Calculated properties

AlAs$_{2}$Ga$_{2}$N (P3m1), carbon dopant on a nitrogen site (next to 1 Al), dopant: C, 25% | PBEsol | density of states within about 0.4 eV of the Fermi energy 0.176 states/eV per atom
AlOSr$_{3}$ (Pm$\bar{3}$m), neutral missing strontium atom, 40-atom simulation cell | r²SCAN+D4 | density of states within about 0.4 eV of the Fermi energy 0.693 states/eV per atom
ScGe2 (C2/c) | r²SCAN+D3(BJ)-ATM | density of states within about 0.4 eV of the Fermi energy 0.381 states/eV per atom
Ge$_{8}$MoRu$_{6}$W (R3) | SCAN+rVV10 (remark: doubtful: it includes the strain energy of another functional's geometry) | mixing energy relative to WRu$_{3}$Ge$_{4}$ and MoRu$_{3}$Ge$_{4}$ in the R3 structure -3.541 meV atom⁻¹
Zr2PtGe, (010) film, about 8 Å thick (on the ordered crystal's own axes), with Au for the outermost Pt | r2SCAN | density of states within about 0.2 eV of the Fermi energy 0.798 states/eV per atom
GeSb$_{2}$Se$_{4}$ (R3m), two-dimensional (2D) nanosheet, layer number N = 1 | LDA | E$_{form}$ -0.20 eV atom⁻¹
silicon pyrophosphate (SiP$_{2}$O$_{7}$) (P2$_{1}$/c), bismuth dopant on a silicon site, substitution level 1/4 | PBEsol (remark: doubtful) | substitution energy 6.85 eV
As$_{3}$GaIn$_{4}$P$_{2}$ (100) (C2), 9.3-Å-thick slab | PBEsol | surface formation energy 0.82 J m⁻²
PtSe$_{2}$Te$_{2}$Zr (P3m1), neutral missing zirconium atom (next to 3 Se and 3 Te), 36-atom simulation cell | rVV10 | density of states within about 0.4 eV of the Fermi energy 0.385 states/eV per atom
AlGaS$_{4}$Sr (P4/nbm) | PBEsol | calculated largest E$_{g}$ near the Fermi energy 2.453 eV | calculated HOMO-LUMO energy gap ΔE$_{HL}$ 2.453 eV
As$_{4}$Ga$_{5}$InP$_{2}$ (Pmm2), tin dopant on a gallium site (site 1 of 5), substitution level 1/10 | optB88-vdW (remark: doubtful: it includes the strain energy of another functional's geometry) | substitution energy 1.40 eV
HfN$_{5}$Ti$_{2}$Zr$_{2}$ (Immm) | r²SCAN+SOC (remark: doubtful: it includes the strain energy of another functional's geometry) | E$_{form}$ -1.89 eV atom⁻¹
As$_{2}$La$_{3}$P (100) (Immm), 8.6-Å-thick slab | WC | CBM depth below vacuum 3.07 eV
AlGaSSe$_{2}$ (Cc) | r2SCAN | effective mass of electrons 0.27 mₑ
HfMgN$_{2}$ (R$\bar{3}$m), phosphorus dopant on a nitrogen site, substitution level 1/14 | r2SCAN | unit cell dimension a 3.221 angstrom | lattice parameter c 15.56 angstrom | doped-site bond distance d$_{avg}$, averaged over the 6 nearest neighbours 2.443 angstrom | relative change in mean atomic volume 4.764 %
Nb$_{5}$Si$_{4}$ (P6$_{3}$/mcm), neutral boron interstitial defect, 36-atom simulation cell | HSE06 | density of states within about 0.4 eV of the Fermi energy 0.442 states/eV per atom
Mo$_{2}$NbTa$_{2}$W$_{2}$ (Amm2) | PET-MAD-S 1.6 (machine-learned potential) | E$_{form}$ -0.04 eV atom⁻¹
1T-titanium disulfide (P$\bar{3}$m1), ruthenium dopant on a titanium site, substitution level 1/9 | HSE06 (remark: doubtful: the moment doesn't fit the electron count, so bands are partly filled on this k-mesh) | calculated HOMO-LUMO energy gap ΔE$_{HL}$ 0.000 eV | net μ$_{spin}$ per cell 1.5 Bohr magnetons | maximum local spin moment 1.059 Bohr magnetons
Rb2CuAuCl6 (I4/mmm), (100) surface, 10.5 Å film | PBEsol | E$_{vac}$ − E$_{VBM}$ 5.88 eV
Cu$_{4}$PdPt$_{5}$ (P2/m) | HSE06 | volume per atom 14.0 A^3/atom
Ca$_{3}$Mg$_{2}$Zn$_{2}$, (100) surface slab, slab thickness of about 11 Å, indexed in the ordered cell, Mg atoms nearest the surface replaced with In | HISS | electron work function 3.52 eV
CoCrMn$_{2}$ (110) (P4/mmm), 4.0-Å-thick slab | PBEsol+SOC (remark: doubtful) | net spin moment 1.09 μB per atom
AlP$_{3}$ (10$\bar{1}$1) (R$\bar{3}$m), 10.2-Å-thick slab | r²SCAN+rVV10 | calculated lowest direct band-gap energy E$_{dir}$ 1.205 eV
AlGaN$_{2}$Ti$_{4}$ (11$\bar{2}$0) (P$\bar{6}$m2), 7.4-Å-thick slab | r2SCAN | density of states within about 0.2 eV of the Fermi energy 0.575 states/eV per atom